IrCuAl2 (Cmme, orthorhombic) (at 6 GPa) was studied in HSE06 hybrid DFT, where its volume equals 12.9 Å³/atom.
Within PET-MAD-S 1.6 (machine-learned potential), Y6Ru4ZnCd (P4/mmm, tetragonal) (under uniaxial strain of -2.25% in the [001] direction) is found to have a volume of 20.9 Å³/atom.
Within rigid-ion Morse (force field), Zn6TiO8 (Fm-3m, cubic) is found to have a volume of 9.9 Å³/atom.
Sb4O2S2TeSe (P-1, triclinic) (P-1 configuration, 100% heteroatomic pairs) was studied in r2SCAN+D3(BJ), where its volume equals 23.7 Å³/atom.
Within DFT (PBEsol), VAu2Ag6 (C2/m, monoclinic) (remark: not the ground state) is found to have a volume of 16.5 Å³/atom.
BeCu4S5 (R3m, rhombohedral) was studied in PET-OMat-S (machine-learned potential), where its volume equals 17.0 Å³/atom.
Within PET-OMat-S+D3(BJ) (machine-learned potential), Cd5Hg3S8 (P3m1, trigonal) (biaxially strained by +1.6% in the (11-20) plane) is found to have a volume of 25.8 Å³/atom.
Within DFT (PBEsol), Zr3IrCu2Al3 (P-62m) (at 12 GPa) is found to have a volume of 15.4 Å³/atom.